First-principles data

At the HSE06@PBE level, a matlockite-type BaFI(100) slab (6.9 Å film) shows an ionization potential of 5.44 eV.
At the PET-OMat-S (machine-learned potential) level, Ta4AgAu (space group P1) shows an enthalpy of mixing ΔH_mix from the C2/m end members Ta₂Au and Ta₂Ag of -2.408 meV per atom.
According to B1WC, Ge substituting for Te in HgTe (space group F-43m) (1 in 27) (remark: doubtful) has a calculated gap between the highest occupied and lowest unoccupied levels of 0.143 eV and a net spin magnetisation per cell of 2 μ_B.
According to BEEF-vdW, niobium-site zirconium (site 1 of 2) in CoNb₃S₆ (space group P6₃22) (1 in 12) (remark: doubtful: it includes the strain energy of another functional's geometry) has an energy of substitution of -0.75 eV.
According to HSE, Ti2TaSn (space group P4/mmm) has an electronic density of states near the Fermi level (within about 0.2 eV) of 0.434 states/eV per atom and a mean magnitude of the group velocity on the Fermi surface of 5.376 10⁵ m/s.
According to r²SCAN, zinc-site antimony in Ra₂ZnTeO₆ (space group Fm-3m) (1 in 4) has an energy of substitution of 1.66 eV.
At the r²SCAN level, an ordered Mg₀.₂₅Zn₀.₇₅S₀.₂₅Se₀.₇₅(010) slab (space group Cm) (4.0 Å film) shows a surface energy γ of 0.38 J/m^2.
According to r²SCAN, a (001) film of VPt3 (about 9 Å thick ({0001} on the underlying hexagonal axes), with Pd for the outermost Pt) (remark: doubtful) has a workfunction of 4.88 eV.